DFT results

Crystal & Case & Method & Remark & Result \\
\hline
initially clean, siloxane-terminated α-quartz SiO$_2$(0001) surface after adsorption of 0.7 HCl molecules per nm² & reaction HCl(g) → HCl(surface, split or whole), 1.44 nm² cell & r²SCAN+rVV10 & not checked against measurements; a rebuilt layer, which a real surface needn't reach & average reaction energy from zero to this coverage -0.85 eV \\
isolated K⁰–Bi⁰ atom pair & lowest electronic state found, spin-unrestricted & scalar-relativistic r²SCAN & - & mean-square total spin ⟨S²⟩ at a distance of 1.3 Å 0.00; mean-square total spin ⟨S²⟩ at a distance of 1.4 Å 0.00; mean-square total spin ⟨S²⟩ at a distance of 1.5 Å 0.00; mean-square total spin ⟨S²⟩ at a distance of 1.6 Å 0.00; mean-square total spin ⟨S²⟩ at a distance of 1.8 Å 0.00; mean-square total spin ⟨S²⟩ at a distance of 2 Å 0.00 \\